Simulation summary

formula	space group	method	interband contribution to ε<sub>2</sub> at 0.5 eV	interband contribution to ε<sub>2</sub> at 0.75 eV	interband contribution to ε<sub>2</sub> at 1 eV	interband contribution to ε<sub>2</sub> at 1.25 eV	interband contribution to ε<sub>2</sub> at 1.5 eV	interband contribution to ε<sub>2</sub> at 2 eV
HfMoNb	No. 107	DFT-r2SCAN	99	56	32	20	17	29
PdZnZr<sub>2</sub>	No. 139	DFT-r2SCAN	97	55	31	20	16	9.9